Q: What does r2SCAN give for Pd5CuBi2 in Pmma?
A: The mean atomic volume is 17.1 Å^3/atom.

Task: estimate the r2SCAN+U result for Cs3NiO2(O2)2 in C2/c, #15 (remark: the magnetic order is undecided).
Answer: total magnetic moment per atom 0.20 μB per atom

Task: estimate the r2SCAN result for Li6Mn4O7 in R3, #146.
Answer: max. atomic moment 3.86 Bohr magnetons, net magnetization 0.00 T and E(lowest non-FM order) − E(FM) -180 meV per magnetic atom

Q: What does HSE06 give for RbZn2(BO3)Cl2 in R32?
A: The total magnetic moment per atom is 0.00 μB per atom.

Q: What does PBE give for CeIr2B in P6222, #180?
A: The bulk modulus is 189 GPa.

Q: What does r2SCAN give for Ca2AlAsS2 in R3m, #160?
A: The E_f is -1.80 eV/atom.

Q: What does r2SCAN give for Th2AuAl3 in P6/mmm, #191?
A: The E_f is -0.59 eV/atom.

Task: estimate the r2SCAN result for LaMgIn in P-62m, #189.
Answer: total magnetic moment per atom 0.00 μB per atom

Q: What does r2SCAN give for Cu4Au2O7 in C2, #5?
A: The E_f is -0.48 eV/atom.

Q: What does r2SCAN+U give for Al3VO6 in C2, #5?
A: The total magnetic moment per atom is 0.00 μB per atom.

Q: What does r2SCAN+D4 give for AgPaSe3 in Cmc21?
A: The calculated bandgap is 0.00 eV.

Task: estimate the HSEsol result for Na2TiN2 in P42/mcm, #132.
Answer: calculated direct band gap 3.21 eV, volumetric mass density 2.24 g/cc and energy relative to competing phases 124 meV atom⁻¹

Q: What does r2SCAN+rVV10 give for MgBi in R-3m, #166?
A: The modulus of rigidity (G) is 17 GPa and the Young's modulus is 45 GPa.

Task: estimate the HSE06 result for Na6NbPS8 in F-43m.
Answer: calculated direct band gap 3.87 eV

Q: What does r2SCAN give for HfFe4As2 in P42/mnm, #136?
A: The mean atomic volume is 13.9 Å^3/atom.

Task: estimate the PBE result for EuZrF6 in Fm-3m, #225.
Answer: max. atomic moment 6.67 Bohr magnetons, net magnetization 0.46 T and E(lowest non-FM order) − E(FM) 1 meV per magnetic atom

Q: What does HSE06 give for NaNb2O4 in Pmm2, #25?
A: The calculated bandgap is 0.00 eV.

Q: What does r2SCAN+U+rVV10 give for MgTiSeCl3 in P21/m, #11?
A: The volumetric mass density is 3.14 g/cc.

Q: What does HSE06 give for Ra2BiNbO6 in R-3?
A: The calculated direct band gap is 3.37 eV, the volumetric mass density is 8.73 g/cc and the energy relative to competing phases is 33 meV atom⁻¹.

Task: estimate the HSE06 result for MgZnSe2 in I-42d, #122.
Answer: E_f -1.14 eV/atom

Q: What does r2SCAN give for MgRhGe in P4/nmm, #129?
A: The volumetric mass density is 6.49 g/cc and the density of states at the Fermi level is 0.41 per eV per atom.

Task: estimate the r2SCAN+rVV10 with independent particles and HSE06's gap result for LuWN3 in R3c, #161 (gap: HSE06, wavelength: 589, thickness: 500).
Answer: electronic contribution to the relative permittivity at the independent-particle level 10.15

Q: What does r2SCAN+rVV10 give for RbFeVO4 in I-4, #82?
A: The volumetric mass density is 3.46 g/cc and the cohesive energy E_c is 5.35 eV/atom.

Q: What does PBE give for Cs3Sb in P63/mmc, #194?
A: The total magnetic moment per atom is 0.00 μB per atom.

Task: estimate the r2SCAN result for Mn6Ru2Au in I4/mmm.
Answer: volumetric mass density 9.36 g/cc, cohesive energy E_c 4.11 eV/atom and density of states at the Fermi level 0.62 per eV per atom

Q: What does r2SCAN+rVV10 give for LiMg2InTe4 in Pmn21, #31?
A: The mean atomic volume is 33.1 Å^3/atom.

Task: estimate the r2SCAN+U result for FeVSbO6 in P42nm, #102.
Answer: E_f -1.96 eV/atom

Task: estimate the the free ion's multiplets result for Ba3Yb2O5Te in P4/mmm.
Answer: 300 K effective moment of the f-block ion in the free-ion limit 4.5 Bohr magnetons

Task: estimate the r2SCAN result for NaPrMn2Se4 in Imma, #74.
Answer: current spin polarization along the optimal direction 0.0 %, max. AM spin splitting 0.00 eV, average altermagnetic spin splitting 0.000 eV and E(lowest non-altermagnetic order) − E(lowest altermagnetic order) -2.7 meV per magnetic atom

Task: estimate the HSE06 result for TlY2Cl7 in Cm, #8.
Answer: E_f -2.21 eV/atom

Task: estimate the r2SCAN+rVV10 result for Tl2MgPdF6 in I4/m.
Answer: total magnetic moment per atom 0.00 μB per atom

Task: estimate the r2SCAN result for YMnNi in Cmcm, #63.
Answer: total magnetic moment per atom 1.12 μB per atom